amorphous multicomponent oxide with In, Ga and Zn cations in a mole ratio of 2:1:2, In atom (bonded to 5 O; 2.68 Å from the defect) at interstitial H (charge +1; as a hydroxyl; nearest metals Zn at 2.3 Å, Ga at 2.5 Å, Zn at 2.5 Å, In at 2.7 Å and Ga at 2.9 Å) by LAK on r2SCAN geometries (remark: such values missed their lab check, which had only other elements; a learned potential made the glass) => quadrupole coupling C_Q of ¹¹⁵In -156 MHz
HfZrO4 [Pc], Sc on Hf's site next to a vacancy of O, on the O site with 2 Hf + 2 Zr neighbours at a mean 2.19 Å, net spin 1 μB at charge -2 and 0 μB at charge -3, in a metastable form at charge -3 by DD-r2SCAN (remark: the pair isn't bound at some charges; the host also self-traps holes; such values missed their lab check) => emission width at 0 K (hole capture at charge -3) 0.48 eV
the reaction SiCl3OCH(CH3)2* → SiCl2OCH(CH3)2* + Cl* on Si/Ti-terminated Ti5Si3(0001) by rev-vdW-DF2 (remark: this method missed its lab check; the program warned about an electronic state; an earlier saddle may be higher; further bonds break past the saddle; the top lies below the separated reactants or products) => activation barrier from the adsorbed reactant -0.03 eV, energy of the transition state relative to the gas-phase reactant -2.59 eV
bare (-111) surface of monoclinic ZrO2, band of the C-H stretch of CH3 bonded to N (the higher in wavenumber of 2 such; one mode per cell) at the reacting site after the step SiMe3(NMe2) → SiMe3* + NMe2*, computational cell 1.3 nm² in area by rev-vdW-DF2 (remark: the product may have lower forms) => mean length of the stretching bonds 1.104 Å
a single W adatom at a B step (with a triangular microfacet) of Ru(0001) by RPBE (remark: the same calculation in r2SCAN+rVV10 missed its lab check on barriers; the adatom is metastable, as it's lower once it enters or rearranges the surface) => hopping barrier on the upper terrace 0.586 eV, hopping barrier along the step's foot 0.774 eV, barrier for descending the step by a hop, from its upper edge 1.052 eV, Ehrlich-Schwoebel barrier by a hop (descent saddle less terrace saddle) 0.667 eV, barrier for descending the step by exchange, from its upper edge 0.458 eV, Ehrlich-Schwoebel barrier by exchange (descent saddle less terrace saddle) 0.073 eV
amorphous multicomponent oxide with In, Ga and Zn cations in a mole ratio of 10:1:1, O atom (neighbours In at 2.09 Å (which has 5 O), In at 2.13 Å (4 O), In at 2.14 Å (5 O), In at 2.43 Å (7 O); 2.78 Å from the defect) at an O vacancy (charge +1; the missing O was bonded to 2 In and 1 Ga; nearest metals In at 1.8 Å, In at 2.2 Å, Ga at 2.8 Å, In at 3.2 Å and In at 3.5 Å) by LAK on r2SCAN geometries (remark: a learned potential made the glass; it may ionize in a larger cell; this form is never the stable one in HSE06) => net s spin on the atom (in its PAW sphere) 0.007 electrons, net p spin on the atom (in its PAW sphere) 0.068 electrons
gas-phase dissociative electron attachment e⁻ + InMe(NEt2) → In(NEt2) + CH3⁻ by CCSD(T)//ωB97X-D3(BJ) (remark: not checked against measurements) => thermochemical threshold energy at 0 K 0.66 eV
Si0.5Ge0.5(100), with OH on each dimer's Si and H on its Ge, on alternate sides of the row, etch step (*Ge)(*GeH)(*Si)Si(OH) + HF(g) + HF(g) → (*Ge)(*Si)SiF(OH) + *GeH2 + HF(g) (HF breaking the Si-Ge dimer bond, with a second HF as the proton's relay), at the Si that starts bonded to O at 1.66, Si at 2.36, Ge at 2.40 and Ge at 2.46 Å, whose 2.46 Å bond breaks, 1.22 nm² cell by HSE06-D3(BJ)//r2SCAN+rVV10 (remark: r2SCAN+rVV10 missed its lab check on barriers; a higher saddle may lie on the way; one random arrangement of the alloy) => activation barrier (from the adsorbed state) 1.73 eV
interstitial Si near the interface of SiO2 on Si(001) (model 3), interface 1, 5.4 Å deep in Si, 4 bonded Si neighbours when charged +2, 4 when charged -1 by HISS (remark: one site in one model; one charge is only metastable; the defect moves or rebonds away from this site; the same calculation in HSE06 missed its lab check) => transition level above valence band of Si (0/-1) 1.49 eV
pseudomorphic Al0.25Ga0.75N/GaN(0001), N atom (bonded to 1 Al at 1.90 Å and 3 Ga at 1.95 to 2.00 Å; 3.1 Å from the defect's centre; 1.6 Å into the Al0.25Ga0.75N from the interface at the N face (000-1) of GaN) at an N vacancy (charge 0; spin moment 1 μB; 1.6 Å into the Al0.25Ga0.75N from the interface at the N face (000-1) of GaN) in a stack by HSE06 hybrid DFT (remark: one small model of the interface; the alloy is an ordered stand-in) => intrinsic-atomic-orbital (IAO) charge of N (ground state) -0.89 e
α-cristobalite SiO2(101) with 4.9 single silanols per nm², band of the bend of OH bonded to Si (mixed with the Si-O stretch of OH bonded to Si; motion of the slab's own bonds; the higher in wavenumber of 2 such; one mode per cell) at the reacting site before the step O-HfCl3* + O → O-HfOCl2* + Cl (earlier: HfCl4 binds at O-H and loses Cl as HCl), 1.6 nm² cell by GGA-PBEsol (remark: not checked against measurements) => infrared intensity (per cell, field normal to the surface) 2.1 km/mol
atomic H adsorbed on Si-terminated tetragonal MoSi2(112) precovered with 1.8 C6H6 per nm², 1.65 nm² cell by optB88-vdW//rev-vdW-DF2 (remark: the same calculation in rev-vdW-DF2 missed its lab check on clean surfaces; an adsorbed state may be short-lived) => formation energy (against H2(g)) -0.38 eV
Pt2Al3 [No. 164], suspended 1.18 nm diameter [2-1-10]-oriented nanowire, 29-atom Al17Pt12 repeat unit, axial transport at 300 K by RPBE on rescaled r2SCAN geometries (remark: not checked against measurements; partly reconstructed from the ideal cut) => ballistic conductance 5.65 G₀, ballistic conductance per cross-sectional area 0.389 ×10¹⁵ S/m², ratio to the bulk's ballistic conductance per area 0.821, ratio to the bulk's conductivity (at the same constant relaxation time) 0.380
amorphous InGaO_x (In/Ga = 1/5), O atom (bonded to 3 Ga; to 2 Ga without the defect; 3.54 Å from the defect) at an O vacancy holding one H (charge +1; as H on metal; the missing O was bonded to 3 Ga; nearest metals Ga at 1.9 Å, Ga at 2.1 Å, Ga at 2.4 Å, Ga at 3.4 Å and Ga at 3.6 Å) by LAK on r2SCAN geometries (remark: such values missed their lab check; a learned potential made the glass; includes a lasting rearrangement of the glass; the sign means little, as η is near 1) => quadrupole coupling C_Q of ¹⁷O -5.63 MHz
amorphous multicomponent oxide with In, Ga and Zn cations in a mole ratio of 2:3:1, Zn atom (bonded to 4 O; to 5 O without the defect; 2.67 Å from the defect) at an O vacancy (charge +2; the missing O was bonded to 2 In, 1 Ga and 1 Zn; nearest metals In at 2.3 Å, In at 2.6 Å, Zn at 2.7 Å, Ga at 2.7 Å and In at 3.4 Å) by r2SCAN meta-GGA (remark: such values missed their lab check; a learned potential made the glass) => quadrupole coupling C_Q of ⁶⁷Zn -26.2 MHz, field-gradient asymmetry η 0.15
V_O defect in the interface region of a-Al2O3 on a-InGa3Zn2O8, 2.3 Å into the amorphous InGa3Zn2O8 from interface 2, total charge 0, reaction: the O vacancy + H2 → 2 H on its cations by RPBE (remark: one path at one site in one model; only one step of a longer route, starting from an intermediate; not checked against measurements) => energy of the initial state relative to the neutral site alone and H2 in the gas 1.30 eV, energy of the transition state relative to the neutral site alone and H2 in the gas 1.86 eV
stepped Si(001)-(2×1) with nonrebonded SB steps, H-terminated except at the reaction site, reaction Si3H8(g) → SiH(SiH3)2* + H* (dissociative adsorption) at two neighbouring atoms of a step's edge (bare Si and bare Si), slab model with a 4.73 nm² lateral cell by RPBE//r2SCAN+rVV10 (remark: r2SCAN+rVV10 missed its lab check on barriers; a spin crossing wasn't calculated; its electronic state is in doubt) => activation barrier (from the adsorbed state) 0.24 eV, transition-state energy (relative to the separated reactants) 0.73 eV, reverse barrier (from an intermediate) 2.13 eV, overall barrier (largest rise from any state to a later one) 0.73 eV
Pt growth on the Pt(111) surface by thermal ALD with Pt(acac)2/CH3CH2I/H2 cycles, doses: 10 Pa for 2 s then 100 Pa for 10 s then 100 Pa for 10 s, with 5 s purges, acac: acetylacetonate by a mean-field microkinetic model on rev-vdW-DF2 (worse than guessing on published processes) (remark: this model missed its lab check; the model has no sink for the precursor's carbon, so any that stays limits growth; the precursor may go on decomposing, so the real window may end far lower; the film may be impure; by-products leave only because the model's crowding weakens their binding; the window has gaps) => lowest temperature of the ALD window (scanned from 50 to 400 °C) 125 °C
C on Si's site with added H near the interface of nitrided SiO2 on 4H-SiC(11-20), interface 1, depth 0.9 Å on the 4H-SiC side by r2SCAN meta-GGA (remark: one site in one model; not checked against measurements) => binding energy (positive if bound) relative to a free H atom (charge -1 before and after) 3.70 eV, binding energy (positive if bound) relative to a free H atom (Fermi level at the CBM of 4H-SiC) 3.46 eV
H2O on Al/Cu-terminated θ-CuAl2(101) by optB88-vdW//rev-vdW-DF2 (remark: the same calculation in rev-vdW-DF2 missed its lab check on binding energies) => harmonic free energy of adsorption at 10 Pa (200 °C) 0.56 eV, harmonic free energy of adsorption at 10 Pa (300 °C) 0.78 eV, harmonic free energy of adsorption at 10 Pa (400 °C) 1.00 eV
gaseous Zn(tBu)2, name: bis(tert-butyl)zinc by G0W0@ωB97X-D3(BJ)//ωB97X-D3(BJ) (remark: not checked against measurements) => binding energy of occupied level 8 (counted from the highest, with levels of like energy grouped) 14.7 eV, binding energy of occupied level 9 (counted from the highest, with levels of like energy grouped) 14.8 eV, binding energy of occupied level 10 (counted from the highest, with levels of like energy grouped) 15.1 eV, binding energy of occupied level 11 (counted from the highest, with levels of like energy grouped) 15.2 eV, binding energy of occupied level 12 (counted from the highest, with levels of like energy grouped) 16.0 eV, binding energy of occupied level 13 (counted from the highest, with levels of like energy grouped) 16.3 eV
Mg3CdTe4 [No. 215], Ir substituting for Mg (Ir_Mg), atomically ordered alloy, growth limit most favourable to defect formation, iridium and magnesium chemical potentials of 0 and -1.54 eV, respectively, measured from the elements by r2SCAN+rVV10 with HSE06 band edges (remark: not checked against measurements) => formation energy with Fermi level at valence band top (charge +2) 1.58 eV, formation energy with Fermi level at valence band top (charge +1) 1.94 eV, formation energy with Fermi level at valence band top (charge 0) 2.81 eV, formation energy with Fermi level at valence band top (charge -1) 4.89 eV, formation energy with Fermi level at valence band top (charge -2) 8.02 eV, formation energy with Fermi level in mid gap 2.81 eV
reaction Al(CH2CHCH2)(N(CH3)2)* → Al(N(CH3)2)* + CH2CHCH2* on Al-terminated NiAl(100) by r2SCAN+rVV10//rev-vdW-DF2 (remark: the same calculation in rev-vdW-DF2 missed its lab check) => activation barrier from the adsorbed reactant 0.92 eV
MgO, pair made of Sc substituting for Mg and Sc substituting for Mg (Sc_Mg–Sc_Mg), ground-state configuration in each charge state by r2SCAN meta-GGA (remark: not checked against measurements) => relaxation volume (charge 0) 11.0 Å³